Simulation summary

Compound & Symmetry & System & Theory & Remark & Result \\
\hline
wurtzite BeO & P63mc & vacancy on Be's site, charge -2 & DFT-r2SCAN & a lower structure may have been missed; this charge state may not be the stable one & d(vac–O) for the 3 O atoms closest to the vacancy 1.82 Å; vacancy–O distance (4th nearest O atom) 1.84 Å \\
aluminum (Al) & Fm$\bar{3}$m & B trapped at a vacancy, vacancies in thermal equilibrium, B$_2$H$_6$ and H$_2$ partial pressures of 1 bar each, neglecting compound formation & DFT-r2SCAN & not checked against measurements & log10 of the boron solubility (atoms per host atom) at 100 °C -21.5; log10 of the boron solubility (atoms per host atom) at 400 °C -9.1; log10 of the boron solubility (atoms per host atom) at 800 °C -3.3 \\
methylated a-SiO$_2$ (SiOCH model) with 2.8 Si-CH$_3$ and 1.4 OH per nm² & - & (tert-butylimido)tris(dimethylamido)tantalum adsorbed, cell footprint 1.45 nm² & HSE06-D3(BJ)//r²SCAN+rVV10 & not checked against measurements; one patch of a glass that a learned potential made; the slab may have a lower form & adsorption energy for molecular (undissociated) adsorption, negative if favorable -1.15 eV \\
conversion of adsorbed Ru(C$_2$H$_5$) and adsorbed oxygen into adsorbed Ru(CH$_3$CH) and adsorbed OH on Ru(0001) & - & - & rev-vdW-DF2 & this method missed its lab check & E$_{act}$ vs. separately adsorbed reactants 1.36 eV \\
CH$_2$-bridged OSG (SiCOH) with CH$_2$ at 25% of the bridging sites (modeled as Si$_{32}$C$_{16}$O$_{48}$H$_{32}$) & - & reaction Si-C + NH3 → Si-NH2 + H-C of one molecule with one Si-C bond, product geometry, one site chosen for a low TS energy (before reaction: bond length 1.88 Å, Si under attack bound to 1 O and 3 C, departing C bound to 2 H and 2 Si at 103°, 112° and 120° from the bond) & r²SCAN+rVV10 & the glass is a bond-switching model & Si–C distance (attacked atom to leaving atom) 3.37 Å; distance of the molecule's nitrogen atom from the attacked silicon atom 1.70 Å; N–H distance (N from the molecule, H the transferred atom) 2.57 Å; internuclear distance r from the migrating H to the leaving-group C 1.09 Å \\
reaction MoO(Cp)* → Mo(Cp)* + O* on Mo(110) & - & - & RPBE//rev-vdW-DF2 & this method puts whole depositions too far uphill & reaction energy at infinite separation of the adsorbed species -0.06 eV \\
indium zinc oxide (amorphous, 1 In per 1 Zn) & - & O atom (bonded to 3 In and 1 Zn at 1.95 to 2.30 Å), melt-quench model no. 3, without defects & HSE06 on r²SCAN geometries & such values missed their lab check; a learned potential made the glass & C_Q(¹⁷O) -1.83 MHz \\
cubic Sc2O3 & Ia-3 & F on O's site next to a vacancy of O, in its lowest form at each charge & DFT-HSE06 & the supercell may bias an open shell's anisotropy; not checked against measurements & (dE_f/dε_∥)_min over orientations, (001) biaxial strain, tension positive, q = 0 -60 meV/%; upper bound over defect orientations of the formation energy change per unit tensile biaxial strain in the (001) plane, defect charge 0 0 meV/%; minimum ∂E$_{form}$/∂ε over orientations, uniaxial tension along [110] with lateral relaxation, charge state 0 -32 meV/%; rate of change of the formation energy with uniaxial-stress tensile strain along [110], q = 0, highest value over orientations 12 meV/% \\
amorphous In-Ga-Zn oxide (In:Ga:Zn = 3:1:2) & - & O atom (neighbours Ga at 1.95 Å (which has 5 O), In at 2.05 Å (5 O), In at 2.15 Å (6 O), In at 2.35 Å (4 O); 2.9 Å from the defect) at an O vacancy (charge 0; the missing O was bonded to 3 In and 1 Zn; nearest metals Zn at 1.6 Å, In at 1.9 Å, In at 2.5 Å, In at 2.9 Å and In at 3.1 Å) & r²SCAN ΔSCF & not checked against measurements; a learned potential made the glass; it may ionize in a larger cell & XPS chemical shift ΔE$_b$ of the O 1s level relative to its mean in the defect-free film 0.02 eV \\
PZT 50/50 (Pb$_2$ZrTiO$_6$) & R3m & substitutional Hf impurity at the Pb site, substitutional site 3a, coordination number 9 with O ligands, mean bond length at the site 2.77 Å & DFT-HSE06 & a lower state may be missing; spin-orbit coupling matters here, and is left out; less sure for a partly filled d or f shell; the host's gap is unsure & charge-state transition level (+2/+1) referenced to the VBM 3.05 eV; charge-state transition level (+2/+1) under the CBM 0.88 eV \\
e + CrO → Cr+ + O- + e (ion-pair production, gas phase) & - & - & B2GP-PLYP-D3(BJ)//ωB97X-D3(BJ) & not checked against measurements; spin-contaminated & 0 K thermochemical threshold energy 9.35 eV \\
intermediate in the gas-phase exchange of ligands between RhF$_6$ and Al(CH$_3$)$_3$ to give Rh(CH$_3$)F$_5$ and Al(CH$_3$)$_2$F & - & quartet, whose only reacting bonds are the old Rh-F and the new Al-F & ωB97X-D3(BJ) & - & r_Rh–F (bond cleaved in the reaction) 1.99 Å; MBO(Rh–F) for the bond broken during the reaction 0.45; r_Al–C (bond cleaved in the reaction) 2.68 Å; MBO(Al–C) for the bond broken during the reaction 0.29; Rh–C distance (bond formed in the reaction) 4.83 Å; Mayer bond order of the Rh–C bond formed in the reaction 0.00 \\